{"compound": "Ir(100) surface carrying 10.2 adsorbed chlorine atoms per nm², with no termination before adsorption", "system": "removal of one surface atom as IrCl(g), 1.18 nm² surface cell", "method": "r2SCAN+rVV10", "remark": "not checked against measurements; an upper bound", "E_removal (easiest site found, any ligands from the surface) [eV]": 7.13}
{"compound": "fluorinated bixbyite Y2O3(111), with 3.1 bridging F per nm², after adsorbing 4.1 HF per nm²", "system": "removal of one surface atom as H2O(g), 1.94 nm² cell", "method": "rev-vdW-DF2//r2SCAN+rVV10", "remark": "not checked against measurements; a rebuilt layer, which a real surface needn't reach; an upper bound", "E_removal (easiest site found, any ligands from the surface) [eV]": 1.33}
{"compound": "initially bare bixbyite In2O3(111), after replacing 5.1 O per nm² by 2 F each", "system": "removal of one surface atom as InF3(g), 1.78 nm² cell", "method": "rev-vdW-DF2//r2SCAN+rVV10", "remark": "not checked against measurements; a rebuilt layer, which a real surface needn't reach; an upper bound", "E_removal (easiest site found, any ligands from the surface) [eV]": 4.08}
{"compound": "Si0.5Ge0.5(100) p(2×2) buckled-dimer surface with 13.1 Br atoms nm⁻² adsorbed on the initially clean surface", "system": "removal of one surface atom as GeBr2(g), 1.23 nm² surface cell", "method": "HSE06//r2SCAN+rVV10", "remark": "not checked against measurements; a rebuilt layer, which a real surface needn't reach; an upper bound; one random arrangement of the alloy", "E_removal (easiest site found, any ligands from the surface) [eV]": 0.52}
{"compound": "Cl-substituted TiO2-terminated tetragonal SrTiO3(001), initially bare, with 7.4 O per nm² each swapped for 2 Cl", "system": "removal of one surface atom as SrCl2(g), 1.21 nm² surface cell", "method": "RPBE//r2SCAN+rVV10", "remark": "not checked against measurements; a rebuilt layer, which a real surface needn't reach; an upper bound", "E_removal (easiest site found, any ligands from the surface) [eV]": 1.51}
{"compound": "initially unpassivated, dimerized silicon (100) in the buckled p(2×2) structure, after adsorbing 13.5 sulfur atoms per nm²", "system": "removal of one surface atom as SiS(g), 1.18 nm² surface cell", "method": "rev-vdW-DF2//r2SCAN+rVV10", "remark": "not checked against measurements; a rebuilt layer, which a real surface needn't reach; an upper bound", "E_removal (easiest site found, any ligands from the surface) [eV]": 4.44}
{"compound": "W(110) surface carrying 10.6 adsorbed bromine atoms per nm², with no termination before adsorption", "system": "removal of one surface atom as WBr(g), 0.85 nm² surface cell", "method": "r2SCAN+rVV10", "remark": "not checked against measurements; an upper bound", "E_removal (easiest site found, any ligands from the surface) [eV]": 8.02}
{"compound": "GaAs(110) slab with 4.4 HCl per nm² adsorbed on its originally bare surface", "system": "removal of one surface atom as GaCl(g), 1.35 nm² surface cell", "method": "HSE06//r2SCAN+rVV10", "remark": "not checked against measurements; an upper bound", "E_removal (easiest site found, any ligands from the surface) [eV]": 3.12}
{"compound": "N/NiSi(010) (coverage 3.5 atoms nm⁻², clean starting surface, Pnma cell with b shortest)", "system": "removal of one surface atom as Ni(g), 1.13 nm² surface cell", "method": "rev-vdW-DF2//r2SCAN+rVV10", "remark": "not checked against measurements; a rebuilt layer, which a real surface needn't reach; an upper bound; the starting surface has a lower form", "E_removal (easiest site found, any ligands from the surface) [eV]": 6.24}
{"compound": "hydroxyl-covered MgO(111) with a starting bridging OH coverage of 13.1 nm⁻², after ligand exchange of 9.8 OH per nm² for Br", "system": "removal of one surface atom as MgBr2(g), 0.92 nm² surface cell", "method": "RPBE//r2SCAN+rVV10", "remark": "not checked against measurements; a rebuilt layer, which a real surface needn't reach; an upper bound", "E_removal (easiest site found, any ligands from the surface) [eV]": 1.01}
{"compound": "initially bare β-Si3N4(10-10), after adsorbing 13.6 H per nm²", "system": "removal of one surface atom as NH3(g), 1.32 nm² cell", "method": "HSE06//r2SCAN+rVV10", "remark": "not checked against measurements; a rebuilt layer, which a real surface needn't reach; an upper bound", "E_removal (easiest site found, any ligands from the surface) [eV]": 0.21}
{"compound": "Mo(211) surface carrying 16.5 adsorbed nitrogen atoms per nm², with no termination before adsorption", "system": "removal of one surface atom as Mo(g), 0.97 nm² surface cell", "method": "RPBE//r2SCAN+rVV10", "remark": "not checked against measurements; a rebuilt layer, which a real surface needn't reach; an upper bound; its electronic state is in doubt; r2SCAN+rVV10's magnetism here may be an artefact", "E_removal (easiest site found, any ligands from the surface) [eV]": 6.17}
{"compound": "initially unpassivated, dimerized germanium (100) in the buckled p(2×2) structure, after adsorbing 6.3 nitrogen atoms per nm²", "system": "removal of one surface atom as Ge(g), 1.28 nm² surface cell", "method": "HSE06//r2SCAN+rVV10", "remark": "not checked against measurements; a rebuilt layer, which a real surface needn't reach; an upper bound", "E_removal (easiest site found, any ligands from the surface) [eV]": 4.21}
{"compound": "GaN(0001) with 75% of the surface Ga atoms terminated by NH2 and 25% by NH3, after adsorption of 1.9 HCl/nm²", "system": "removal of one surface atom as NH3(g), 1.05 nm² surface cell", "method": "HSE06//r2SCAN+rVV10", "remark": "not checked against measurements; a rebuilt layer, which a real surface needn't reach; an upper bound; the polar slab has an unscreened field", "E_removal (easiest site found, any ligands from the surface) [eV]": 0.32}
{"compound": "AlN(10-10) with one OH on each top Al and one H on each top N, after adsorption of 8.6 HF per nm²", "system": "removal of one surface atom as AlF3(g), 0.93 nm² surface cell", "method": "r2SCAN+rVV10", "remark": "not checked against measurements; a rebuilt layer, which a real surface needn't reach; an upper bound; the starting surface has a lower form", "E_removal (easiest site found, any ligands from the surface) [eV]": 4.26}
{"compound": "Ag(111) surface carrying 1.2 adsorbed bromine atoms per nm², with no termination before adsorption", "system": "removal of one surface atom as AgBr(g), 0.86 nm² surface cell", "method": "r2SCAN+rVV10", "remark": "not checked against measurements; an upper bound", "E_removal (easiest site found, any ligands from the surface) [eV]": 3.96}
{"compound": "Ta(110) surface carrying 6.5 adsorbed oxygen atoms per nm², with no termination before adsorption", "system": "removal of one surface atom as Ta(g), 0.92 nm² surface cell", "method": "RPBE//r2SCAN+rVV10", "remark": "not checked against measurements; an upper bound", "E_removal (easiest site found, any ligands from the surface) [eV]": 7.78}
{"compound": "diamond(111), with one H on each top C atom, after replacing 4.6 H per nm² by Cl", "system": "removal of one surface atom as CCl4(g), 0.88 nm² surface cell", "method": "RPBE//r2SCAN+rVV10", "remark": "not checked against measurements; an upper bound", "E_removal (easiest site found, any ligands from the surface) [eV]": 9.41}
{"compound": "4H-SiC(000-1) with one H on each top C atom, after adsorbing 12.2 O per nm²", "system": "removal of one surface atom as CO2(g), 0.98 nm² surface cell", "method": "r2SCAN+rVV10", "remark": "not checked against measurements; a rebuilt layer, which a real surface needn't reach; an upper bound; on the hexagonally stacked one of this polytype's two terraces", "E_removal (easiest site found, any ligands from the surface) [eV]": 9.37}
{"compound": "C54-TiSi2(001), restructured from the clean surface, after adsorbing 15.3 O per nm²", "system": "removal of one surface atom as SiO(g), 1.57 nm² surface cell", "method": "r2SCAN+rVV10", "remark": "not checked against measurements; a rebuilt layer, which a real surface needn't reach; an upper bound; r2SCAN+rVV10's magnetism here may be an artefact", "E_removal (easiest site found, any ligands from the surface) [eV]": 5.58}
{"compound": "O/CoSi2(111) (Si-Co-Si trilayer termination) at 16.4 O nm⁻², from the clean surface", "system": "removal of one surface atom as SiO(g), 1.10 nm² surface cell", "method": "RPBE//r2SCAN+rVV10", "remark": "not checked against measurements; a rebuilt layer, which a real surface needn't reach; an upper bound; r2SCAN+rVV10's magnetism here may be an artefact; the slab may be too thin", "E_removal (easiest site found, any ligands from the surface) [eV]": 3.86}
{"compound": "initially clean NbN(100) after adsorption of 7.7 H atoms per nm²", "system": "removal of one surface atom as NbH(g), 0.78 nm² surface cell", "method": "r2SCAN+rVV10", "remark": "not checked against measurements; a rebuilt layer, which a real surface needn't reach; an upper bound", "E_removal (easiest site found, any ligands from the surface) [eV]": 8.47}
{"compound": "3.0 HCl/nm² adsorbed on hydroxylated monoclinic ZrO2(-111) with an initial bridging-OH coverage of 4.5 nm⁻²", "system": "removal of one surface atom as H2O(g), 1.33 nm² surface cell", "method": "HSE06//r2SCAN+rVV10", "remark": "not checked against measurements; a rebuilt layer, which a real surface needn't reach; an upper bound", "E_removal (easiest site found, any ligands from the surface) [eV]": 1.07}
{"compound": "rearranged F-bearing amorphous HfO2 surface at an adsorbed HF coverage of 5.0 nm⁻²", "system": "removal of one surface atom as H2O(g), 1.20 nm² surface cell", "method": "RPBE//r2SCAN+rVV10", "remark": "not checked against measurements; a rebuilt layer, which a real surface needn't reach; an upper bound; one patch of a glass that a learned potential made", "E_removal (easiest site found, any ligands from the surface) [eV]": 0.78}